DFT results

* polar orthorhombic ZrO$_2$ (space group Pca2₁), (001)-oriented film, ε = +2% (biaxial), monodomain, x1 along the long cell axis, x3 along P referenced to fluorite: r2SCAN+rVV10 (remark: not checked against measurements) C$_{44}$ 83 GPa, C$_{55}$ 71 GPa, C$_{66}$ 102 GPa